Calculated properties

MgAl₂O₄ spinel, Zn incorporated on the Al sublattice (Zn_Al) by DD-RSH-CAM → r_min(Zn–O), charge state q = +1 1.94 Å, Zn displacement from the ideal lattice site, charge state +1 0.27 Å, r_min(Zn–O), charge state q = -1 2.07 Å, Zn displacement from the ideal lattice site, charge state -1 0.00 Å